DFT results

skutterudite cobalt triarsenide; HSE; computed smallest direct gap 0.61 eV [expt.: band gap 0.25 eV (skutterudite, approximate)]
phenacite-type lithium tungstate; PBE0; computed E_gap 7.67 eV [expt.: optical gap 4.1 eV (direct allowed Tauc fit, UV-Vis Kubelka-Munk Tauc plot)]